DFT results

Q: What does r2SCAN+D3(BJ) give for a neutral Se monovacancy (V(Se)) (site 2 of 3) in HfTiSe₃Te (No. 6) (24-atom cell)?
A: The mean radial displacement of the defect's first coordination shell (positive outward) is 0.334 Å and the maximum atomic displacement in the host lattice is 0.374 Å.